Simulation summary

compound & system & theory & remark & result \\
\hline
CHCHCHCHCCH2C* → CHCCHCHCCH2C* + H* on Ir(100) & - & harmonic transition-state theory on r2SCAN+rVV10//rev-vdW-DF2 & the same calculation in rev-vdW-DF2 missed its lab check on barriers & log10 of the forward rate constant in s⁻¹ at 200 °C 11.3; log10 of the forward rate constant in s⁻¹ at 300 °C 11.6; log10 of the forward rate constant in s⁻¹ at 400 °C 11.8; log10 of the reverse rate constant in s⁻¹ at 300 °C, per site at unit coverages 5.1 \\
surface reaction Rh(CH2CHCH2)(CO)2(ads) + O(ads) → Rh(CH2CHCH2)(CO)(ads) + CO2(ads) on Rh(111) bearing 7.9 preadsorbed O per nm² & in-plane cell area 1.01 nm² & harmonic transition-state theory on RPBE//rev-vdW-DF2 & the layer rearranges into a higher form than its reference, and a lower one may exist; the search may have missed a lower arrangement of the layer; may be too fast, as any rise to the separated fragments isn't counted & log10 of the forward rate coefficient in s⁻¹ per surface site at 200 °C, for unit coverages of the reactants -1.4; log10 of the forward rate coefficient in s⁻¹ per surface site at 300 °C, for unit coverages of the reactants 1.1; log10 of the forward rate coefficient in s⁻¹ per surface site at 400 °C, for unit coverages of the reactants 2.9 \\
dissociation of Ru(C6H6)(chd)* into Ru(C6H6)* and chd* on Ru(10-15) & chd: 1,3-cyclohexadiene & harmonic transition-state theory on RPBE//rev-vdW-DF2 & an adsorbate's ring lies on the surface, and has nearly left its metal; the barrier may be too low, as DFT didn't follow the whole path; DFT didn't follow the whole path & log10 of the forward rate constant in s⁻¹ at 200 °C 9.3; log10 of the forward rate constant in s⁻¹ at 300 °C 10.0; log10 of the forward rate constant in s⁻¹ at 400 °C 10.4 \\
the reaction MoCl4* + Al* → MoCl3* + AlCl* on Mo(110) precovered with 14.3 Al per nm² & 1.12 nm² cell & harmonic transition-state theory on rev-vdW-DF2 & this method missed its lab check on clean surfaces' barriers; it may split as it lands; the barrier may be too low, as DFT didn't follow the whole path; may be too fast, as any rise to the separated fragments isn't counted & log10 of the forward rate coefficient in s⁻¹ per surface site at 200 °C, for unit coverages of the reactants 5.8; log10 of the forward rate coefficient in s⁻¹ per surface site at 300 °C, for unit coverages of the reactants 7.1; log10 of the forward rate coefficient in s⁻¹ per surface site at 400 °C, for unit coverages of the reactants 8.0 \\